DFT results

wurtzite GaN (space group No. 186), V_Ga-F_N pair, charge 0, spin 1/2, about C1 symmetry, nucleus: Ga with 4 N at 1.92 to 1.95 Å, 1.92 Å from the atom with the most spin
functional: DD-PBE0 on HSE06 geometries
remark: the isotropic part lacks core polarization
isotropic ⁶⁹Ga hyperfine coupling a: -102 MHz
axial ⁶⁹Ga hyperfine coupling b (A∥ = a + 2b): 1.14 MHz